Calculated properties

amorphous Al2O3 with 7.2 OH groups/nm², Ru atom (in a molecule with no bond to the surface; bonded to 7 C) of intact adsorbed tricarbonyl(1,3-cyclohexadiene)ruthenium, θ = 0.90 nm⁻²
functional: HSE06 ΔSCF on r²SCAN+rVV10 geometries
remark: not checked against measurements; one small patch, and a learned potential made the glass; the surface is metastable, as it has a lower form; less sure for a transition metal in a compound
core-level Ru 3d5/2 binding-energy shift (relative to Ru bonded to 7 C in gaseous Ru(chd)(CO)3): -0.17 eV

amorphous 5:1:6 indium-gallium-zinc oxide, In atom (with a share of the trapped electrons; neighbours O at 2.07, 2.17 and 2.18 Å; nearest metal In at 2.89 Å; 1.57 Å from the defect) at an O vacancy with one H 2.6 Å away (charge -1; as H on metal; the missing O was bonded to 2 In and 2 Zn; the metals nearest to the vacant site are In at 1.6 Å, In at 1.9 Å, Zn at 2.6 Å, Zn at 2.7 Å and Zn at 2.9 Å)
functional: LAK on r²SCAN geometries
remark: such values missed their lab check, which had only other elements; a learned potential made the glass; it may ionize in a larger cell; metals trap two of the electrons, and in HSE06 such forms are almost never as stable as charge +1
quadrupole coupling C_Q of ¹¹⁵In: -390 MHz
field-gradient asymmetry η: 0.68